Simulation summary

When the aqueous cleavage of the Si-O bond of Si(OH)3-OSiH3 (a cluster model of SiO2) by HF with HCl (3 further explicit waters, etchant at 1 mol/L, its parts already together, associative path) is calculated with ωB97M-V/SMD//B3LYP-D4 (remark: this method missed its lab check), the Gibbs free energy of activation ΔG‡ at 25 °C for the greatest climb from the reactants or any previously reached minimum is 57.0 kJ mol⁻¹ and the log10 of the Eyring rate constant per bond (s⁻¹) at 25 °C and 1 M preassociated etchant is 2.8.

When the Ge(OSiH₃)₃-SiH₃ + H₂O₂ reaction in water (Ge–Si bond oxidation, cluster model of SiGe under native oxide) (3 additional explicit water molecules, 1 M etchant, stepwise oxidation) is calculated with ωB97M-V/C-PCM//B3LYP-D4 (remark: this method missed its lab check; ωB97M-V's barriers for Ge and SiGe are far above those from measured etch rates), the Gibbs free energy of activation ΔG‡ at 25 °C for the greatest climb from the reactants or any previously reached minimum is 87.5 kJ mol⁻¹ and the log10(k_Eyring/s⁻¹) per bond at 25 °C with 1 mol/L etchant is -2.5.

When the aqueous cleavage of the Si-Si bond of SiF-Si under the dimer of a nine-atom cage cut from Si(100) and capped with H (a cluster model of silicon) by F⁻ (microsolvated by 3 extra waters, 1 mol/L etchant, associative route, not the most favorable path found) is calculated with PBE0-D3(BJ)/SMD//B3LYP-D4 (remark: this method missed its lab check; rough, as a constrained structure stands in for a saddle), the Gibbs free energy of activation ΔG‡ at 25 °C for the greatest climb from the reactants or any previously reached minimum is 78.9 kJ mol⁻¹.

We ran ωB97M-V/SMD//B3LYP-D4 on the aqueous cleavage of the Si-C bond of Si(OH)3-CH=CH2 (a cluster model of a low-k film, as made or after a plasma) by HF2⁻ (associative pathway, 3 additional explicit waters, etchant concentration 1 mol/L) (remark: this method missed its lab check) and found that its Gibbs free energy of activation ΔG‡ at 25 °C for the greatest climb from the reactants or any previously reached minimum is 119.8 kJ mol⁻¹, its log10(k_Eyring/s⁻¹) per bond at 25 °C with 1 mol/L etchant is -8.2 and its base-10 logarithm of the second-order rate constant per bond in L/(mol·s) from the Eyring equation at 25 °C and infinite dilution is -8.2.

When the HF-induced Si-Si cleavage of the SiGe model cluster Si(GeH₃)₂(OH)-SiH₃ in water (associative pathway, 3 additional explicit waters, etchant concentration 1 mol/L) is calculated with PBE0-D3(BJ)/SMD//B3LYP-D4 (remark: this method missed its lab check), the Gibbs free energy of activation ΔG‡ at 25 °C for the greatest climb from the reactants or any previously reached minimum is 99.2 kJ mol⁻¹ and the log10(k_Eyring/s⁻¹) per bond at 25 °C with 1 mol/L etchant is -4.6.

When the aqueous cleavage of the Si-O bond of Si(OH)2-O in the ring Si(OH)2O(SiH2O)4 (a cluster model of SiO2) by water (helped by H3PO4) (microsolvated by 3 extra waters, 1 mol/L etchant, associative route, not the most favorable path found) is calculated with PBE0-D3(BJ)/SMD//B3LYP-D4 (remark: this method missed its lab check), the Gibbs free energy of activation ΔG‡ at 25 °C for the greatest climb from the reactants or any previously reached minimum is 82.4 kJ mol⁻¹.

We ran r2SCAN-D4/SMD//B3LYP-D4 on the aqueous cleavage of the Si-O bond of Si(CH3)(OCH3)(CH2OC(O)(C(CH3)(=CH2)))-OCH3 by OH⁻ (associative pathway, 3 additional explicit waters, etchant concentration 1 mol/L) (remark: this method missed its lab check) and found that its Gibbs free energy of activation ΔG‡ at 25 °C for the greatest climb from the reactants or any previously reached minimum is 54.0 kJ mol⁻¹ and its log10(k_Eyring/s⁻¹) per bond at 25 °C with 1 mol/L etchant is 3.3.

When the aqueous cleavage of the Si-O bond of Si(OH)3-OPO(OH)2 (a cluster model of phosphosilicate glass) by HF with H3O⁺ (3 further explicit waters, etchant at 1 mol/L, its parts already together, associative path) is calculated with LC-ωPBE-D3(BJ)/SMD//B3LYP-D4 (remark: this method missed its lab check), the Gibbs free energy of activation ΔG‡ at 25 °C for the greatest climb from the reactants or any previously reached minimum is 34.6 kJ mol⁻¹ and the log10 of the Eyring rate constant per bond (s⁻¹) at 25 °C and 1 M preassociated etchant is 6.7.

We ran r2SCAN-D4/SMD//B3LYP-D4 on the aqueous cleavage of the Sn-O bond of Sn(OH)3-OSi(OH)3 (a cluster model of a silicate of Sn) by acid hydrolysis with H3O⁺ (3 further explicit waters, etchant at 1 mol/L, hydrolysis) (remark: this method missed its lab check; the metal has fewer neighbors than in many solids, so may react far more easily than its film; the metal may hold too few waters; ωB97M-V's barriers on metals are below measured ones; forms with a further bridge, which can be much lower, were left out) and found that its Gibbs free energy of activation ΔG‡ at 25 °C for the greatest climb from the reactants or any previously reached minimum is 44.9 kJ mol⁻¹ and its log10(k_Eyring/s⁻¹) per bond at 25 °C with 1 mol/L etchant is 4.9.

When the aqueous oxidation of the Si-Si bond of Si(OH)3-SiH3 (a cluster model of silicon) by H2O2 (2 further explicit waters, etchant at 1 mol/L, multistep oxidation) is calculated with r2SCAN-D4/SMD//B3LYP-D4 (remark: this method missed its lab check), the Gibbs free energy of activation ΔG‡ at 25 °C for the greatest climb from the reactants or any previously reached minimum is 62.4 kJ mol⁻¹ and the log10(k_Eyring/s⁻¹) per bond at 25 °C with 1 mol/L etchant is 1.9.

When OH⁻-mediated Si–O bond breaking with N(CH₃)₄⁺ participation in the SiO₂ model compound Si(OSiH₃)₂(OH)-OSiH₃ in water (associative reaction path, 1 M etchant as a preformed complex, 3 added explicit waters) is calculated with ωB97M-V/SMD//B3LYP-D4 (remark: this method missed its lab check), the Gibbs free energy of activation ΔG‡ at 25 °C for the greatest climb from the reactants or any previously reached minimum is 64.0 kJ mol⁻¹ and the log10 of the Eyring rate constant per bond (s⁻¹) at 25 °C and 1 M preassociated etchant is 1.6.

When the aqueous cleavage of the Si-Si bond of Si(OH)3-SiH3 (a cluster model of silicon) by HF2⁻ (2 further explicit waters, etchant at 1 mol/L, associative path) is calculated with PBE0-D3(BJ)/SMD//B3LYP-D4 (remark: this method missed its lab check), the Gibbs free energy of activation ΔG‡ at 25 °C for the greatest climb from the reactants or any previously reached minimum is 54.3 kJ mol⁻¹ and the log10(k_Eyring/s⁻¹) per bond at 25 °C with 1 mol/L etchant is 3.3.

We ran r2SCAN-D4/SMD//B3LYP-D4 on Si-H bond oxidation by H₂O₂ in water (SiGe cluster model Si(GeH₃)F₂-H) (3 additional explicit water molecules, 1 M etchant, stepwise oxidation) (remark: this method missed its lab check) and found that its Gibbs free energy of activation ΔG‡ at 25 °C for the greatest climb from the reactants or any previously reached minimum is 31.8 kJ mol⁻¹ and its log10(k_Eyring/s⁻¹) per bond at 25 °C with 1 mol/L etchant is 7.2.

When the splitting of the germanium model compound GeH(GeH₃)F-GeH₃ at the Ge-Ge bond by the HF₂⁻ anion in water (associative pathway, 3 additional explicit waters, etchant concentration 1 mol/L) is calculated with r2SCAN-D4/SMD//B3LYP-D4 (remark: this method missed its lab check; ωB97M-V's barriers for Ge and SiGe are far above those from measured etch rates), the Gibbs free energy of activation ΔG‡ at 25 °C for the greatest climb from the reactants or any previously reached minimum is 132.2 kJ mol⁻¹ and the log10(k_Eyring/s⁻¹) per bond at 25 °C with 1 mol/L etchant is -10.4.

We ran r2SCAN-D4/SMD//B3LYP-D4 on the aqueous cleavage of the P-O bond of PO(OH)2-OSi(OH)3 (a cluster model of phosphosilicate glass) by water (3 further explicit waters, in pure water, associative path) (remark: this method missed its lab check) and found that its Gibbs free energy of activation ΔG‡ at 25 °C for the greatest climb from the reactants or any previously reached minimum is 133.3 kJ mol⁻¹ and its log10 of the per-bond transition state theory rate in s⁻¹ at 25 °C in pure H2O is -10.6.

We ran PBE0-D3(BJ)/SMD//B3LYP-D4 on the aqueous cleavage of the Si-H bond of Si(AsH2)(SiH3)(OH)-H (a cluster model of silicon with arsenic) by water (3 additional explicit water molecules, pure water, associative mechanism) (remark: this method missed its lab check) and found that its Gibbs free energy of activation ΔG‡ at 25 °C for the greatest climb from the reactants or any previously reached minimum is 88.7 kJ mol⁻¹ and its log10 of the per-bond transition state theory rate in s⁻¹ at 25 °C in pure H2O is -2.7.